Simulation summary

Within r2SCAN+U, Mn3CrO6 (#148) is found to have a highest phonon frequency ω_max of 691 cm⁻¹, a DOS-weighted average phonon frequency ω_av of 374 cm⁻¹, a Debye temperature θ_D from the average phonon frequency of 717 K, a maximum phonon gap width Δω_max of 0 cm⁻¹, a zero-point vibrational energy of 69.5 meV per atom and a specific heat at constant volume at 298 K of 0.601 kJ/(kg K).

Within r2SCAN+rVV10, ordered CaTe0.8S0.2 (#71) is found to have a highest phonon frequency ω_max of 272 cm⁻¹, a highest Γ-point LO phonon wavenumber of 272 cm⁻¹, a DOS-weighted average phonon frequency ω_av of 137 cm⁻¹, a Debye temperature θ_D from the average phonon frequency of 263 K, a maximum phonon gap width Δω_max of 0 cm⁻¹ and a zero-point vibrational energy of 25.5 meV per atom.

VP4 (C2/c) was studied in DFT-r2SCAN, where its highest phonon frequency ω_max equals 511 cm⁻¹, its DOS-weighted average phonon frequency ω_av equals 307 cm⁻¹, its Debye temperature θ_D from the average phonon frequency equals 590 K, its maximum phonon gap width Δω_max equals 28 cm⁻¹, its zero-point vibrational energy equals 57.2 meV per atom and its specific heat at constant volume at 298 K equals 0.587 kJ/(kg K).

CoGeO3 (#15) was studied in r2SCAN+U, where its highest phonon frequency ω_max equals 869 cm⁻¹, its highest Γ-point LO phonon wavenumber equals 849 cm⁻¹, its DOS-weighted average phonon frequency ω_av equals 385 cm⁻¹, its Debye temperature θ_D from the average phonon frequency equals 740 K, its maximum phonon gap width Δω_max equals 99 cm⁻¹ and its zero-point vibrational energy equals 71.7 meV per atom.

MnRhTeO6 (#163) was studied in r2SCAN+U (remark: may be too low, without LO-TO splitting), where its highest phonon frequency ω_max equals 656 cm⁻¹.

Within DFT-r2SCAN, InNbO4 (#30) is found to have a highest phonon frequency ω_max of 837 cm⁻¹, a DOS-weighted average phonon frequency ω_av of 364 cm⁻¹, a Debye temperature θ_D from the average phonon frequency of 699 K, a maximum phonon gap width Δω_max of 0 cm⁻¹, a zero-point vibrational energy of 67.8 meV per atom and a specific heat at constant volume at 298 K of 0.418 kJ/(kg K).

Within r2SCAN+rVV10, Sr2MgBiSb (#36) is found to have a highest phonon frequency ω_max of 265 cm⁻¹, a highest Γ-point LO phonon wavenumber of 257 cm⁻¹, a DOS-weighted average phonon frequency ω_av of 116 cm⁻¹, a Debye temperature θ_D from the average phonon frequency of 223 K, a maximum phonon gap width Δω_max of 23 cm⁻¹ and a zero-point vibrational energy of 21.7 meV per atom.

Within DFT-r2SCAN, Cs2CaF4 (#139) is found to have a highest phonon frequency ω_max of 446 cm⁻¹, a highest Γ-point LO phonon wavenumber of 443 cm⁻¹, a DOS-weighted average phonon frequency ω_av of 167 cm⁻¹, a Debye temperature θ_D from the average phonon frequency of 321 K, a maximum phonon gap width Δω_max of 0 cm⁻¹ and a zero-point vibrational energy of 31.1 meV per atom.

PdS2 (#12) was studied in r2SCAN+rVV10 (remark: may be too low, without LO-TO splitting), where its highest phonon frequency ω_max equals 463 cm⁻¹.

Within r2SCAN+U, SrLaNiRuO6 (#7) is found to have a highest phonon frequency ω_max of 716 cm⁻¹, a highest Γ-point LO phonon wavenumber of 715 cm⁻¹, a DOS-weighted average phonon frequency ω_av of 317 cm⁻¹, a Debye temperature θ_D from the average phonon frequency of 607 K, a maximum phonon gap width Δω_max of 67 cm⁻¹ and a zero-point vibrational energy of 58.9 meV per atom.

BaSr2RuO5 (#71) was studied in DFT-r2SCAN (remark: has imaginary modes; may be too low, without LO-TO splitting), where its highest phonon frequency ω_max equals 678 cm⁻¹.

Within DFT-r2SCAN, NiPd3Si4 (#11) is found to have a highest phonon frequency ω_max of 412 cm⁻¹, a DOS-weighted average phonon frequency ω_av of 219 cm⁻¹, a Debye temperature θ_D from the average phonon frequency of 420 K, a maximum phonon gap width Δω_max of 0 cm⁻¹, a zero-point vibrational energy of 40.7 meV per atom and a specific heat at constant volume at 298 K of 0.366 kJ/(kg K).